Computed values

Q: What does DLPNO-CCSD(T)/CBS//B3LYP-D4 plus ωB97M-V/SMD solvation give for the aqueous cleavage of the Si-Si bond of SiH(OSiH3)(SiH3)-SiH3 (a cluster model of silicon's native oxide) by HF (explicit solvation by 3 further H2O, 1 mol dm⁻³ etchant, by an associative mechanism) (remark: this method missed its lab check)?
A: The Δ‡G at 25 °C (greatest increase from the reactants or any preceding local minimum) is 104.8 kJ mol⁻¹ and the log10 k (Eyring, per bond, k in s⁻¹, 25 °C, 1 M etchant) is -5.6.

Q: What does r²SCAN-D4/SMD//B3LYP-D4 give for the breaking of the B-O bond in a cluster model of B2O3, B(OH)2-OB(OH)2, on reaction with OH⁻ in the aqueous phase (extra explicit waters: 3, etchant: 1 M, mechanism: associative, path: alternative to the lowest found) (remark: this method missed its lab check)?
A: The Δ‡G at 25 °C (greatest increase from the reactants or any preceding local minimum) is 45.1 kJ mol⁻¹.

Task: estimate the PBE0-D3(BJ)/SMD//B3LYP-D4 result for Si-Si bond oxidation by H2O2 in water (silicon cluster model Si(OH)2F-SiH3) (3 more waters included explicitly, 1 mol dm⁻³ etchant, oxidation proceeds stepwise) (remark: this method missed its lab check).
Answer: Δ‡G at 25 °C (greatest increase from the reactants or any preceding local minimum) 66.4 kJ mol⁻¹ and log10 k (Eyring, per bond, k in s⁻¹, 25 °C, 1 M etchant) 1.2

Q: What does ωB97M-V/C-PCM//B3LYP-D4 give for the aqueous cleavage of the Y-O bond of Y(OH)2(H2O)-OSi(OH)3 (a cluster model of a silicate of Y) by HF2⁻ (3 further explicit waters, etchant at 1 mol/L, an alternative to the lowest path found, a path on which the metal first binds the new group) (remark: this method missed its lab check; the metal has fewer neighbors than in many solids, so may react far more easily than its film; the metal may hold too few waters; ωB97M-V's barriers on metals are below measured ones; forms with a further bridge, which can be much lower, were left out)?
A: The Δ‡G at 25 °C (greatest increase from the reactants or any preceding local minimum) is 62.8 kJ mol⁻¹.

Task: estimate the ωB97M-V/SMD//B3LYP-D4 result for the aqueous reaction in which HF breaks the Ge-Ge bond of the Ge model cluster GeH2(OH)-GeH3 (explicit solvation by 3 further H2O, 1 mol dm⁻³ etchant, direct mechanism involving no adduct, as an alternative to the lowest route found) (remark: this method missed its lab check; ωB97M-V's barriers for Ge and SiGe are far above those from measured etch rates).
Answer: Δ‡G at 25 °C (greatest increase from the reactants or any preceding local minimum) 140.9 kJ mol⁻¹

Q: What does LC-ωPBE-D3(BJ)/SMD//B3LYP-D4 give for the rupture of the Si–O bond in the SiF2-O moiety of the SiF2O(SiH2O) ring (a cluster mimicking strained SiO2) by HF in aqueous medium (explicit solvation by 3 further H2O, 1 mol dm⁻³ etchant, by an associative mechanism) (remark: this method missed its lab check; rough, as its top isn't a saddle)?
A: The Δ‡G at 25 °C (greatest increase from the reactants or any preceding local minimum) is 37.7 kJ mol⁻¹ and the log10 k (Eyring, per bond, k in s⁻¹, 25 °C, 1 M etchant) is 6.2.

Q: What does PBE0-D3(BJ)/SMD//B3LYP-D4 give for the wet chemical oxidation of the Ge-Si bond in SiGe (cluster model Ge(SiH3)2F-SiH3) by aqueous H2O2 (microsolvated by 3 additional H2O, etchant at 1 M, multistep oxidative route, not the lowest identified) (remark: this method missed its lab check; ωB97M-V's barriers for Ge and SiGe are far above those from measured etch rates)?
A: The Δ‡G at 25 °C (greatest increase from the reactants or any preceding local minimum) is 102.2 kJ mol⁻¹.

Task: estimate the ωB97M-V/SMD//B3LYP-D4 result for the aqueous cleavage of the Si-O bond of Si(CH(CH3)2)(OH)2-OSiH3 (a cluster model of a low-k film or a silane's monolayer) by water (in neat water with 3 additional explicit waters, associative route) (remark: this method missed its lab check).
Answer: Δ‡G at 25 °C (greatest increase from the reactants or any preceding local minimum) 112.1 kJ mol⁻¹ and log10 k (Eyring, per bond, k in s⁻¹, 25 °C, pure water) -6.9

Task: estimate the r²SCAN-D4/SMD//B3LYP-D4 result for the reaction [Ga(OH)3–OSi(OH)3]⁻(aq) + HCl(aq) (Ga–O cleavage, Ga silicate cluster model) (1 M preassembled etchant plus 3 more explicit water molecules, initial binding of the incoming ligand at the metal, not the lowest channel identified) (remark: this method missed its lab check; the vibrations don't confirm a saddle; the metal has fewer neighbors than in many solids, so may react far more easily than its film; the metal may hold too few waters; ωB97M-V's barriers on metals are below measured ones; forms with a further bridge, which can be much lower, were left out).
Answer: Δ‡G at 25 °C (greatest increase from the reactants or any preceding local minimum) 44.7 kJ mol⁻¹

Q: What does ωB97M-V/C-PCM//B3LYP-D4 give for the aqueous cleavage of the Zn-O bond of Zn(OH)(H2O)2-OZn(OH)(H2O)2 (a cluster model of an oxide of In, Ga, Zn or Sn, such as IGZO or ITO) by H2O2 (keeping its O-O bond) (3 further explicit waters, etchant at 1 mol/L, a path on which the metal first binds the new group) (remark: this method missed its lab check; the metal has fewer neighbors than in many solids, so may react far more easily than its film; the metal may hold too few waters; ωB97M-V's barriers on metals are below measured ones; forms with a further bridge, which can be much lower, were left out)?
A: The Δ‡G at 25 °C (greatest increase from the reactants or any preceding local minimum) is 27.9 kJ mol⁻¹ and the log10 k (Eyring, per bond, k in s⁻¹, 25 °C, 1 M etchant) is 7.9.

Task: estimate the r²SCAN-D4/SMD//B3LYP-D4 result for the wet-chemical oxidation by aqueous H2O2 of the Si-Si bond of SiF2-Si on a Si(100)-like edge of a 10-atom Si cage cluster passivated with H (3 more waters included explicitly, 1 mol dm⁻³ etchant, oxidation proceeds stepwise) (remark: this method missed its lab check).
Answer: Δ‡G at 25 °C (greatest increase from the reactants or any preceding local minimum) 31.9 kJ mol⁻¹ and log10 k (Eyring, per bond, k in s⁻¹, 25 °C, 1 M etchant) 7.2

Task: estimate the ωB97M-V/SMD//B3LYP-D4 result for the aqueous cleavage of the Hf-O bond of Hf(OH)3-OAl(OH)2(H2O) (a cluster model of doped or mixed HfO2) by acid hydrolysis with H3O⁺ (microsolvated by 3 additional H2O, c(etchant) = 1 mol/L, bond hydrolysis) (remark: this method missed its lab check; the metal has fewer neighbors than in many solids, so may react far more easily than its film; the metal may hold too few waters; ωB97M-V's barriers on metals are below measured ones; forms with a further bridge, which can be much lower, were left out).
Answer: Δ‡G at 25 °C (greatest increase from the reactants or any preceding local minimum) 44.1 kJ mol⁻¹ and log10 k (Eyring, per bond, k in s⁻¹, 25 °C, 1 M etchant) 5.1

Q: What does r²SCAN-D4/SMD//B3LYP-D4 give for hydrolytic cleavage of the silicon–oxygen bond of the SiO2 model compound Si(OH)3-OSi(OH)3 by H3O⁺ in aqueous acid (no further explicit waters, etchant at 1 mol/L, associative path) (remark: this method missed its lab check; with so few waters the separated reactants lie too high, so the etchant seems too reactive)?
A: The Δ‡G at 25 °C (greatest increase from the reactants or any preceding local minimum) is 95.9 kJ mol⁻¹ and the log10 k (Eyring, per bond, k in s⁻¹, 25 °C, 1 M etchant) is -4.0.

Task: estimate the PBE0-D3(BJ)/SMD//B3LYP-D4 result for the aqueous cleavage of the Si-N bond of Si(NHSiH3)3-NH2 (a cluster model of silicon nitride) by NH2OH (by its O) (explicit solvation by 3 further H2O, 1 mol dm⁻³ etchant, by an associative mechanism) (remark: this method missed its lab check; ωB97M-V's Si-N barriers are far below those from measured etch rates).
Answer: Δ‡G at 25 °C (greatest increase from the reactants or any preceding local minimum) 67.4 kJ mol⁻¹ and log10 k (Eyring, per bond, k in s⁻¹, 25 °C, 1 M etchant) 1.0

Q: What does ωB97M-V/C-PCM//B3LYP-D4 give for the breaking of the Zr-O bond in a cluster model of ZrO2, Zr(OH)3-OZr(OH)3, on reaction with H2PO4⁻ in the aqueous phase (1 M etchant, 3 more waters treated explicitly, bond from the metal to the incoming group forms first) (remark: this method missed its lab check; the metal has fewer neighbors than in many solids, so may react far more easily than its film; the metal may hold too few waters; ωB97M-V's barriers on metals are below measured ones; forms with a further bridge, which can be much lower, were left out)?
A: The Δ‡G at 25 °C (greatest increase from the reactants or any preceding local minimum) is 73.2 kJ mol⁻¹ and the log10 k (Eyring, per bond, k in s⁻¹, 25 °C, 1 M etchant) is 0.0.

Task: estimate the PBE0-D3(BJ)/SMD//B3LYP-D4 result for the aqueous cleavage of the Sn-O bond of Sn(OH)3-OIn(OH)2(H2O) (a cluster model of an oxide of In, Ga, Zn or Sn, such as IGZO or ITO) by OH⁻ (microsolvated by 3 additional H2O, c(etchant) = 1 mol/L, bond hydrolysis) (remark: this method missed its lab check; the metal has fewer neighbors than in many solids, so may react far more easily than its film; the metal may hold too few waters; ωB97M-V's barriers on metals are below measured ones; forms with a further bridge, which can be much lower, were left out).
Answer: Δ‡G at 25 °C (greatest increase from the reactants or any preceding local minimum) 38.1 kJ mol⁻¹ and log10 k (Eyring, per bond, k in s⁻¹, 25 °C, 1 M etchant) 6.1